{"compound": "hydroxylated wurtzite ZnO(0001) surface with 5.6 OH per nm² in bridge sites", "system": "surface Zn atom (bonded to 4 O; 1.3 Å below the adsorbate-free surface's top heavy atom; one of 2 alike) beside intact adsorbed NH3, coverage 0.92 per nm²", "method": "HSE06 ΔSCF on r2SCAN+rVV10 geometries", "remark": "the slab has an unscreened polarization field; the slab's own field lowers the top's lines by roughly 0.2 eV against the substrate's; its calibration, in a metal, may not carry over; a bond of the surface opens", "Zn 2p3/2 core ionization energy (relative to the vacuum level of the surface with no adsorbate, calibrated using one experimental peak) [eV]": 1024.53}